Calculated properties

[RPBE] cubic Ag2O in Pn-3m: bulk modulus = 57 GPa
[PBEsol+D3(BJ)] bismuth telluride (Bi2Te3), sheet: electron affinity = 4.24 eV
[DFT-PBE] Ba2CuCrF8 in Fmmm: volume = 17.4 Å³/atom
[MACE-MPA-0 (machine-learned potential)] MgZnO2 in P3m1, P3m1 ordering, 33% unlike pairs: formation energy = -2.17 eV/atom
[GW (G0W0@PBE)] β-gallium(II) sulfide, (0001) in-plane biaxial strain of +1.5%: computed band gap = 2.23 eV; vs expt.: unstrained GaS (P63/mmc): band gap = 2.5 eV
[DFT-PBE] SrScCu10 in P6/mmm, pressurized to 16 GPa: change in volume = -11.65 %
[PET-OMAD-S+D3(BJ) (machine-learned potential)] lithium tetrafluoroaluminate (LiAlF4) in R-3m, pressurized to 2.5 GPa: volume = 9.1 Å³/atom
[DFT-PBEsol] BaSnTi2O6 in Pmm2: volume = 12.6 Å³/atom